| compound | symmetry | case | method | remark | result | measured |
|---|---|---|---|---|---|---|
| NbV2MoO6 | R3 | - | DFT-r2SCAN | - | highest spin magnetic moment among all atomic sites 1.891 μ_B | - |
| Bi2S3 | R-3m | +1.5% biaxial strain in the (0001) plane, other dimensions held | rev-vdW-DF2 | without LO-TO splitting | ω_max(Γ) 247 cm^-1 | - |
| LiHgC12 | P6/mmm, #191 | - | MACE-MPA-0 (machine-learned potential) | doubtful: it relaxed to a cell whose proportions differ from the given one's by over 8% | cell volume per atom 12.3 Å³ per atom | - |
| SnSiO4 | P21, #4 | - | rigid-ion Morse (force field) | doubtful: it relaxed to a cell whose proportions differ from the given one's by over 8% | compression modulus 23 GPa | - |
| SiGe | P63/mmc, #194 | - | PET-OMat-S (machine-learned potential) | - | total energy with respect to the Cm structure 371.2 meV per atom | - |
| RbMnTe2 | I-4m2, #119 | biaxial ε_∥ = +3%, (001) plane | DFT (LDA) | doubtful | E(ε) − E(0) 2.332 meV per atom | - |
| Sb2Se5 | P21/c, #14 | - | DFT-PBEsol | - | density 5.285 g cm⁻³; avg. NN distance r_NN 2.477 angstrom; lattice parameter a 13.15 angstrom; unit cell dimension b 5.191 angstrom; lattice parameter c 11.87 angstrom; angle between the a and c axes of the conventional cell 97.79 ° | - |
| Al5PAs4 | R3m, #160 | - | PET-MAD-S 1.6 (machine-learned potential) | without LO-TO splitting | ω_max(Γ) 442 cm^-1 | - |
| w-BN | P63mc | +2.4% uniaxial strain along [1-100] | GW (G₀W₀@PBEsol) | - | calculated electronic band gap 6.72 eV | unstrained BN (hexagonal (h-BN), P63/mmc): band gap = 5.8 eV (reflection) |
| VNb3N4 | R-3m, #166 | at p = 16 GPa | DFT-PBE | - | N(E) within ~0.2 eV of E_F 0.578 states/eV per atom | - |
| Ti6CN5 | P-3m1, #164 | - | DFT-PBE | - | N(E) within ~0.4 eV of E_F 0.390 states/eV per atom | - |
| CsAuBr2Cl | Cm, #8 | biaxial ε_∥ = -2%, (100) plane | HSE06@PBE | doubtful: the step to a band edge, which was taken from another method's bands, may not hold here | calculated electronic band gap 0.33 eV | - |